Within DFT (PBE), ScInN2 (space group R-3m) is found to have a mean atomic volume of 12.2 Å³/atom.

In4P2SbAs (space group Pmm2) (1 + 1 superlattice) was studied in PET-MAD-S 1.6 (machine-learned potential), where its formation energy per atom equals -0.31 eV per atom.